Relaxed structures from a DFT study of the aqueous equilibrium [Ge(OH)4] + C9H7NO ⇌ [Ge(C9H6NO)(OH)3] + H2O; ligand, in any protonation state: 8-hydroxyquinolinate

They can include metastable forms and fragments. Learned potentials proposed many of the starting structures.

A dissolved species (9 C, 1 Ge, 9 H, 1 N and 4 O atoms, singlet), relaxed in B3LYP-D4 in a continuum of water:
24
pbc="F F F"
Ge 1.223 -1.026 -1.647
O 1.196 0.831 -1.418
C 0.434 1.308 -0.418
C 0.307 2.643 -0.085
C -0.537 3.016 0.996
C -1.245 2.088 1.737
C -1.132 0.708 1.417
C -1.79 -0.36 2.081
C -1.587 -1.664 1.663
C -0.725 -1.928 0.578
N -0.104 -0.94 -0.052
C -0.287 0.345 0.338
H 0.851 3.402 -0.651
H -0.623 4.078 1.241
H -1.888 2.395 2.564
H -2.454 -0.141 2.92
H -2.082 -2.499 2.16
H -0.541 -2.944 0.224
O 2.31 -1.975 -0.563
O 2.329 -0.879 -3.106
O -0.073 -1.888 -2.553
H 3.123 -2.212 -1.038
H 3.079 -0.291 -2.929
H 0.217 -2.066 -3.462

A dissolved species (9 C, 1 Ge, 11 H, 1 N and 5 O atoms, singlet), relaxed in B3LYP-D4 in a continuum of water:
27
pbc="F F F"
Ge -1.714 -0.808 0.876
O -0.636 -1.816 -0.344
C 0.516 -1.247 -0.696
C 1.459 -1.81 -1.543
C 2.648 -1.099 -1.846
C 2.914 0.155 -1.325
C 1.968 0.761 -0.456
C 2.101 2.038 0.149
C 1.102 2.518 0.977
C -0.047 1.736 1.216
N -0.184 0.54 0.659
C 0.781 0.044 -0.156
H 1.28 -2.798 -1.972
H 3.374 -1.567 -2.515
H 3.835 0.687 -1.569
H 2.995 2.633 -0.048
H 1.183 3.496 1.452
H -0.856 2.082 1.859
O -2.255 0.309 -1.222
O -1.001 -1.612 2.354
O -2.726 0.524 1.615
O -3.162 -1.857 0.48
H -2.789 -0.297 -1.759
H -2.856 1.041 -1.008
H -1.396 -1.24 3.157
H -3.649 0.233 1.674
H -2.887 -2.646 -0.011

A dissolved species (9 C, 1 Ge, 11 H, 1 N and 5 O atoms, singlet), relaxed in B3LYP-D4 in a continuum of water:
27
pbc="F F F"
Ge -2.663 -0.603 0.152
O -1.451 0.692 -0.694
C -0.174 0.545 -1.035
C 0.238 0.527 -2.365
C 1.603 0.437 -2.721
C 2.592 0.363 -1.761
C 2.23 0.376 -0.39
C 3.179 0.313 0.662
C 2.775 0.328 1.984
C 1.405 0.398 2.272
N 0.513 0.463 1.289
C 0.849 0.46 -0.037
H -0.528 0.59 -3.141
H 1.87 0.427 -3.781
H 3.648 0.299 -2.03
H 4.24 0.252 0.408
H 3.493 0.281 2.804
H 1.009 0.399 3.289
O -3.998 0.206 -0.759
O -2.168 0.173 1.736
O -3.809 -1.849 0.924
O -1.618 -1.916 -0.524
H -0.506 0.467 1.542
H -3.63 0.925 -1.296
H -2.498 -0.349 2.485
H -4.615 -1.428 1.258
H -1.986 -2.778 -0.271

A dissolved species (9 C, 1 Ge, 9 H, 1 N and 4 O atoms, singlet), relaxed in B3LYP-D4 in a continuum of water:
24
pbc="F F F"
Ge 1.231 -0.996 -1.624
O 1.225 0.855 -1.4
C 0.461 1.345 -0.408
C 0.335 2.685 -0.094
C -0.507 3.073 0.982
C -1.215 2.156 1.737
C -1.103 0.771 1.436
C -1.76 -0.287 2.115
C -1.558 -1.597 1.715
C -0.698 -1.875 0.632
N -0.078 -0.897 -0.012
C -0.26 0.393 0.361
H 0.879 3.435 -0.671
H -0.592 4.138 1.213
H -1.857 2.475 2.56
H -2.423 -0.057 2.953
H -2.053 -2.425 2.224
H -0.517 -2.896 0.291
O 2.277 -2.026 -0.573
O 2.399 -0.736 -3.019
O -0.107 -1.803 -2.525
H 3.118 -2.216 -1.018
H 2.658 -1.58 -3.42
H 0.145 -1.937 -3.453

A dissolved species with 12 outer waters (9 C, 1 Ge, 33 H, 1 N and 16 O atoms, singlet), relaxed in B3LYP-D4 in a continuum of water:
60
pbc="F F F"
Ge 0.314 -0.055 0.941
O 0.505 1.799 0.99
C -0.213 2.464 1.911
C -0.224 3.836 2.066
C -1.031 4.417 3.081
C -1.815 3.656 3.929
C -1.822 2.242 3.791
C -2.573 1.329 4.576
C -2.488 -0.03 4.327
C -1.654 -0.503 3.292
N -0.945 0.338 2.553
C -1.012 1.672 2.778
H 0.382 4.465 1.411
H -1.026 5.505 3.186
H -2.429 4.123 4.702
H -3.216 1.709 5.373
H -3.058 -0.748 4.917
H -1.565 -1.567 3.067
O 1.242 -1.152 2.025
O 1.484 -0.018 -0.483
O -1.128 -0.749 0.126
H 2.126 -1.402 1.65
H 1.728 -0.924 -0.801
H -0.936 -1.113 -0.777
O -0.799 -1.883 -2.32
H 0.13 -1.792 -2.585
H -1.299 -1.366 -2.998
O -1.824 2.004 -2.679
H -2.238 1.777 -1.813
H -0.852 1.963 -2.526
O -1.913 -0.233 -4.178
H -1.998 0.621 -3.669
H -2.73 -0.337 -4.689
O -0.048 -3.597 2.021
H 0.472 -4.234 2.534
H 0.435 -2.74 2.108
O 0.927 1.673 -2.461
H 1.521 2.433 -2.372
H 1.15 1.06 -1.706
O 3.959 0.842 0.293
H 3.054 0.633 -0.049
H 4.489 1.037 -0.495
O 3.717 -1.876 1.014
H 4.009 -0.959 0.815
H 3.364 -2.193 0.154
O -2.954 1.25 -0.254
H -3.843 0.88 -0.352
H -2.367 0.473 -0.082
O 2.311 -2.209 -4.037
H 3.182 -2.099 -4.446
H 1.8 -1.394 -4.284
O 2.316 -2.503 -1.307
H 2.372 -2.434 -2.291
H 1.581 -3.135 -1.114
O 0.137 -4.086 -0.698
H -0.476 -3.474 -1.144
H 0.021 -3.92 0.269
O 0.87 0.021 -4.674
H -0.094 -0.154 -4.686
H 0.974 0.656 -3.925

A dissolved species with 12 outer waters (9 C, 1 Ge, 35 H, 1 N and 17 O atoms, singlet), relaxed in B3LYP-D4 in a continuum of water:
63
pbc="F F F"
Ge 0.37 0.543 0.447
O 1.385 0.014 -1.101
C 2.522 0.67 -1.296
C 3.409 0.435 -2.337
C 4.597 1.203 -2.441
C 4.919 2.196 -1.533
C 4.035 2.464 -0.455
C 4.23 3.448 0.55
C 3.289 3.612 1.55
C 2.137 2.797 1.568
N 1.942 1.875 0.638
C 2.847 1.693 -0.355
H 3.185 -0.342 -3.071
H 5.276 0.994 -3.271
H 5.839 2.776 -1.629
H 5.127 4.071 0.522
H 3.419 4.362 2.331
H 1.371 2.894 2.338
O -0.366 2.022 -0.804
O 1.286 -0.695 1.498
O -0.531 1.273 1.875
O -1.012 -0.565 -0.087
H -0.848 1.654 -1.608
H -0.999 2.635 -0.337
H 0.793 -0.893 2.309
H -1.089 2.041 1.645
H -0.691 -1.294 -0.662
O -1.434 -0.4 3.802
H -2.067 0.071 4.364
H -1.135 0.267 3.127
O -0.382 -1.237 -3.663
H -0.85 -1.718 -4.362
H -0.339 -1.864 -2.902
O 2.033 -2.911 0.237
H 2.968 -2.838 -0.004
H 1.802 -2.069 0.728
O 0.909 -5.133 1.372
H 1.013 -5.094 2.335
H 1.397 -4.345 1.028
O -3.477 0.124 -0.935
H -2.569 -0.083 -0.588
H -4.042 -0.592 -0.563
O -2.35 -2.013 1.738
H -1.843 -1.457 1.087
H -2.149 -1.582 2.599
O -4.788 -1.866 0.511
H -3.954 -1.981 1.035
H -4.93 -2.72 0.076
O -2.019 3.408 0.758
H -1.987 4.374 0.832
H -2.952 3.165 0.508
O -1.665 1.073 -2.916
H -2.481 0.755 -2.481
H -1.205 0.244 -3.202
O -4.408 2.49 -0.032
H -4.094 1.597 -0.345
H -5.018 2.302 0.697
O -1.588 -4.35 0.414
H -0.758 -4.688 0.825
H -1.866 -3.605 0.993
O -0.163 -2.87 -1.46
H 0.704 -2.903 -0.994
H -0.755 -3.434 -0.906
